Calculated properties

| crystal | system | functional | remark | result |
|---|---|---|---|---|
| (111) facet of In2O3 in the bixbyite structure, hydroxylated to 3.4 bridging OH per nm² | Cl atom (bonded to In of the surface) of reacted HfCl4 (split into Cl3Hf (on In and O) and Cl (on In)), surface coverage 0.56 nm⁻² | HSE06 ΔSCF on r²SCAN+rVV10 geometries | not checked against measurements; other products may be lower | Cl 2p3/2 binding energy shift relative to Cl bonded to Hf in gas-phase HfCl4 -4.14 eV |
| clean Cu(111) | Cl atom (bonded to Si, and to Cu of the surface; one of 2 alike) of intact adsorbed SiCl3, surface coverage 1.14 nm⁻² | RPBE ΔSCF on r²SCAN+rVV10 geometries | not checked against measurements | Cl 2p3/2 binding energy shift relative to Cl bonded to H in gas-phase HCl (work function of the adsorbate-free surface added) -3.78 eV |
| Si(100)-(2×1), with one OH and one H on each dimer, and every OH on the same side of the row | Cl atom (bonded to Nb; Cl-Nb 2.27 Å) of intact adsorbed NbCl5, coverage 0.85 per nm² | HSE06 ΔSCF on r²SCAN+rVV10 geometries | not checked against measurements; the surface is metastable, as it has a lower form; less sure, as electrons probably drifted into a level that the hole pulls down | Cl 2p3/2 BE shift from the 5-atom average of Cl bonded to Nb in gas-phase NbCl5 -2.05 eV |
| fluorinated m-HfO2(-111) at a coverage of 18.3 F atoms nm⁻² | Cl atom (bonded to Ti, and to Hf of the surface) of intact adsorbed TiCl4, surface coverage 0.76 nm⁻² | r²SCAN ΔSCF on r²SCAN+rVV10 geometries | not checked against measurements; the surface is metastable, as it has a lower form; partly dissociated, with a bond stretched by over 18%; a bond of the surface opens | Cl 2p3/2 binding energy shift relative to Cl bonded to Ti in gas-phase TiCl4 -0.65 eV; ΔBE_initial(Cl 2p3/2) vs. Cl bonded to Ti in TiCl4(g) 0.35 eV; core-hole screening part of the Cl 2p3/2 CLS relative to Cl bonded to Ti in an isolated TiCl4 molecule -1.00 eV |
| clean AlN(10-10) | Cl atom (bonded to Si; one of 2 alike) of intact adsorbed SiHCl3, surface coverage 1.08 nm⁻² | HSE06 ΔSCF on r²SCAN+rVV10 geometries | not checked against measurements; partly dissociated, with a bond stretched by over 18%; at best metastable, as a reacted form is lower | Cl 2p3/2 binding energy shift relative to Cl bonded to Si in gas-phase SiHCl3 -1.81 eV |
| pristine (10-10) facet of β-phase Si3N4 | Cl atom (bonded to Si, and to Si of the surface) of intact adsorbed SiCl4, surface coverage 0.76 nm⁻² | r²SCAN ΔSCF on r²SCAN+rVV10 geometries | not checked against measurements; at best metastable, as a reacted form is lower | Cl 2p3/2 binding energy shift relative to Cl bonded to Si in gas-phase SiCl4 0.62 eV; ΔBE_initial(Cl 2p3/2) vs. Cl bonded to Si in SiCl4(g) 2.15 eV; core-hole screening part of the Cl 2p3/2 CLS relative to Cl bonded to Si in an isolated SiCl4 molecule -1.53 eV |
| hydroxylated α-quartz SiO2(0001) (9.7 geminal OH/nm²) | Cl atom (bonded to In; one of 3 alike) of intact adsorbed InCl3, surface coverage 0.70 nm⁻² | HSE06 ΔSCF on r²SCAN+rVV10 geometries | not checked against measurements | Cl 2p3/2 binding energy shift relative to Cl bonded to In in gas-phase InCl3 -1.40 eV |
| hydroxylated β-Ga2O3(010), with 5.8 terminal OH and 5.8 bridging OH per nm² | Cl atom (in Cl3Zr; bonded to Zr; one of 2 alike) of the adsorbed product of the step O-H* + ZrCl4 → O-ZrCl3* + HCl, coverage 0.73 per nm² | HSE06 ΔSCF on r²SCAN+rVV10 geometries | not checked against measurements; the product may have lower forms | Cl 2p3/2 binding energy shift relative to Cl bonded to Zr in gas-phase ZrCl4 -2.71 eV |